the reaction MoCp2Cl2* + O* → Mo(cyclo[CCHCHCHCH])CpCl2* + OH* on Mo(110) precovered with 9.1 O per nm², 1.75 nm² cell by optB88-vdW//rev-vdW-DF2 (remark: the same calculation in rev-vdW-DF2 missed its lab check on clean surfaces' barriers; the barrier may be far too high, as the path may not begin at the reactant's lowest pose; the clean surface's value is doubtful; the clean surface was searched harder than the layer; it binds differently on the clean surface; the clean surface's cell may differ in width) → transition-state energy relative to that on the clean surface, both referenced to the gas phase 2.07 eV
formation of CH3CHI* and H* from CH3CH2I* on the Ir(111) slab with EtCp preadsorbed at a surface density of 1.9 nm⁻², simulation cell of 1.61 nm² in the surface plane by r2SCAN+rVV10//rev-vdW-DF2 (remark: the same calculation in rev-vdW-DF2 missed its lab check on clean surfaces' barriers; a reactant or product has no intact minimum; the clean surface's cell may differ in width) → transition-state energy relative to that on the clean surface, both referenced to the gas phase 0.49 eV